Simulation summary

Crystal, Case, Method, Remark, Result
carbon ingress at the (100) face of palladium, "1.6 C atoms/nm², from its most stable site on the surface to that up to 2.15 Å deep", rev-vdW-DF2, -, overall barrier (without zero-point energy) 1.39 eV; zero-point correction to the barrier -0.01 eV; rate prefactor (300 °C) 6.7e+12 s⁻¹
amorphous InGaZnO4 of low density (5.53 g/cm³), "Zn atom (bonded to 5 O; 3.77 Å from the defect) at an O vacancy (charge 0; the missing O was bonded to 1 Ga and 3 Zn; nearest metals Zn at 1.7 Å, Ga at 1.8 Å, Zn at 2.2 Å, Zn at 3.3 Å and Zn at 3.5 Å)", LAK on r²SCAN geometries, such values missed their lab check; a learned potential made the glass, quadrupole coupling C_Q of ⁶⁷Zn -27.4 MHz
substrate-free film of 4 cation layers cut parallel to (0001) from a wurtzite-type AlN crystal (P63mc), "2×2 cell, with 3 × (F⁻ added on the positive face and H⁺ added on the negative face) per 33 Å² cell", HSE06 on r²SCAN+rVV10 geometries, this method missed its lab check; sensitive to the arrangement of H; the k-mesh can miss a band edge, "ionisation energy (from the bulk band edge, polarization's positive face) 10.00 eV; ionisation energy (from the bulk band edge, polarization's negative face) 4.97 eV"
layered perovskite Sr₃Ti₂O₇ (Ruddlesden-Popper) with 2 La in place of Sr and 2 Sc in place of Ti for every 2 formula units, "lowest arrangement found, stress-free, space group P-1, the ideal Ruddlesden-Popper cell's axes a ≤ b", PBEsol on r²SCAN+rVV10 geometries, not checked against measurements, mean Born effective charge of Ti along a 5.93 e; mean Born effective charge of Ti along b 5.95 e; mean Born effective charge of Ti along c 5.43 e; mean Born effective charge of Sc along a 4.81 e; mean Born effective charge of Sc along b 4.83 e; mean Born effective charge of Sc along c 4.38 e
HfO₂ (Pca2₁), "(111) film at -2% biaxial strain, single domain, axis 1 the long one and 3 along the polarization as counted from fluorite", r²SCAN+rVV10, not checked against measurements, elastic constant C11 465 GPa; elastic constant C22 436 GPa; elastic constant C33 411 GPa; elastic constant C23 146 GPa; elastic constant C13 145 GPa; elastic constant C12 192 GPa
Co(PF3)3 adsorbed on Si-terminated CoSi2(111), -, RPBE//rev-vdW-DF2, the same calculation in rev-vdW-DF2 missed its lab check, "formation energy (against Co(s), HF(g), PH3(g) and H2(g)) -4.08 eV"
gas-phase reaction ReO3Me + H2O → ReO3(OH) + CH4, -, transition-state theory on CCSD(T)//PBE0-D3(BJ), not checked against measurements; the barrier from the reactants' complex may be much higher, log10 of the rate per molecule in s⁻¹ under 100 Pa of the co-reactant (200 °C) -14.4; log10 of the rate per molecule in s⁻¹ under 100 Pa of the co-reactant (300 °C) -11.4; log10 of the rate per molecule in s⁻¹ under 100 Pa of the co-reactant (400 °C) -9.3
"near-interface regular oxygen atom, a-SiO₂ on a-InGaZnO₄", "3.1 Å into the amorphous InGaZnO4 from interface 2, total charge +1, reaction: O-H → H on another O, sought towards the channel's middle", HSE06, one path at one site in one model; not checked against measurements, reverse barrier 0.10 eV
Al(CH₃)ClI on the Al-terminated (110) surface of Al₃Ta, -, r²SCAN+rVV10//rev-vdW-DF2, the same calculation in rev-vdW-DF2 missed its lab check on binding energies, harmonic free energy of adsorption at 10 Pa (200 °C) -0.85 eV; harmonic free energy of adsorption at 10 Pa (300 °C) -0.58 eV; harmonic free energy of adsorption at 10 Pa (400 °C) -0.30 eV
"interstitial metal atom, Al, in organosilicate low-k dielectric (SiCOH) with [CH3]/[Si] = 2/3", "charge +2, mean over cells' lowest sites", r2SCAN, the glass is a bond-switching model, Bader charge of Al 1.86 e; net spin moment 1 μB
gas-phase ion-pair formation e⁻ + AlMe2(OPh) → AlMe2⁺ + OPh⁻ + e⁻, -, ωB97M-V//ωB97X-D3(BJ), not checked against measurements, thermochemical threshold energy at 0 K 8.23 eV
asymmetric 27.8° grain boundary (2 -8 7)/(-10 4 1) (Σ13) in fcc Al, -, LAK + Landauer transport, the same calculation in r2SCAN missed its lab check, specific resistance 0.385 fΩ m²; mean electron reflection probability (incident from the (2 -8 7) grain) 33.5 %; mean electron reflection probability (incident from the (-10 4 1) grain) 35.8 %; Landauer conductance per area 0.8994 ×10¹⁵ S/m²
"P42/nmc tetragonal HfO₂, Mg on 3.12% of cation sites, compensating O vacancies on 1.56% of O sites", "clamped to the polar phase's (001) plane at -1% biaxial strain, in its own lowest orientation, one quasi-random Hf31MgO63 cell", PBEsol, "the same calculation in r2SCAN+rVV10 missed its lab check; the tetragonal cell is distorted, and is tetragonal only on average", "mean static permittivity (at fixed strain) 27.9; static permittivity normal to the film (at fixed strain, with its fourfold axis in the film's plane) 32.4; lowest principal static permittivity (at fixed strain) 21.7; middle principal static permittivity (at fixed strain) 26.7; highest principal static permittivity (at fixed strain) 35.2"
H₂ on EtCp-precovered Ru(0001) (2.5 EtCp/nm²), 1.59 nm² cell, RPBE//rev-vdW-DF2, "the same calculation in rev-vdW-DF2 missed its lab check on clean surfaces; an adsorbed state may be short-lived; only a state on top of the layer, and a chemisorbed one may have been missed", adsorption energy (negative if bound) 0.04 eV
amorphous SiO₂ with 4.1 × 10¹⁴ OH groups/cm², "reaction O-H* + SiH(NMe2)3 → O-Si(NMe2)3* + H2 (first ligand exchange), 1.45 nm² cell", rev-vdW-DF2//r²SCAN+rVV10, not checked against measurements; includes a rearrangement after desorption; one patch of a glass that a learned potential made, desorption energy of the gaseous product -0.17 eV
"rearranged form of bare C54-TiSi2(001), after adsorbing 15.3 Cl per nm²", "reaction Cl(g) → Cl(surface), 1.57 nm² cell", rev-vdW-DF2//r²SCAN+rVV10, "not checked against measurements; a rebuilt layer, which a real surface needn't reach", mean reaction energy (from zero up to this coverage) -3.36 eV